{"compound": "Br-terminated Si(100)-(2×1), one Br per dimer atom, after substituting F for 6.8 Br per nm²", "system": "removal of one surface atom as SiF(g), 1.18 nm² cell", "method": "r2SCAN+rVV10", "remark": "not checked against measurements; an upper bound", "minimum removal energy over the sites sampled, any ligands coming from the surface [eV]": 6.08}